monoclinic Hf4Te5S3 (No. 8) by PET-MAD-S 1.6 (machine-learned potential) (remark: doubtful: it includes the strain energy of another functional's geometry) -> enthalpy of mixing ΔH_mix from the P-3m1 end members HfS2 and HfTe2 16.65 meV per atom
trigonal Hf2TeS3 (No. 164) by HSE06+D3(BJ) (remark: doubtful: it includes the strain energy of another functional's geometry) -> enthalpy of mixing ΔH_mix from the P-3m1 end members HfS2 and HfTe2 24.99 meV per atom